At the r2SCAN, with a core hole level, Cu2ScInO4 (space group P2/m) (element: In) shows a mean E_B(In 3d5/2) with the core hole included of 444.12 eV and a range of In 3d5/2 core-level binding energies across sites of 0.00 eV.